Calculated properties

formula	space group	case	method	result	lab value
cubic boron arsenide	-	-	DFT (PBEsol)	calculated bandgap energy 1.1 eV	band gap 1.82 eV (zincblende)
orthorhombic TaNb3Au	Cmmm, No. 65	-	DFT-LDA	N(E) within ~0.4 eV of E_F 0.957 states/eV per atom	-
cubic Ca6AlPbO2	Fm-3m, No. 225	-	MACE-MPA-0 (machine-learned potential)	ΔH_f -1.5 eV per atom	-
Ta3Pd2	I4/mmm	-2% biaxial strain in the (001) plane	DFT (PBEsol)	lowest q = 0 optical phonon frequency ν_opt (minus sign if imaginary) 104.9 cm⁻¹	-